Simulation summary

We ran r²SCAN ΔSCF on the Ta$_{Zr}$–V$_{O}$ complex in baddeleyite (ZrO$_2$) (charge -1, on the O site with 4 Zr at 2.15 to 2.27 Å, atom: Zr with 6 O at 2.11 to 2.23 Å, 2.1 Å from the defect) (remark: such values missed their lab check, which had only other elements; less sure, as charge may have moved towards the hole) and found that its Zr 3d XPS chemical shift relative to the defect-free host is -1.75 eV and its final-state term of the Zr 3d CLS (referenced to the defect-free bulk) is -1.06 eV.